DFT results

compound, case, theory, oxygen-carbon distance in the activated complex (bond being broken) [Å], "imaginary frequency of the transition state (magnitude, rigid slab) [cm⁻¹]", net Bader charge of the adsorbate at the transition state [e], ZPE difference between transition state and initial state [eV]
bond scission of adsorbed CFO that gives CF* and O* on rhodium (100), -, rev-vdW-DF2, 2.02, 438, -0.78, -0.04
the reaction cyclo[CH(O)CH2CH2CHCHCH2CH2CH]* → cod* + O* on Pt(111), "cod: 1,5-cyclooctadiene", rev-vdW-DF2, 2.06, 413, -0.36, 0.00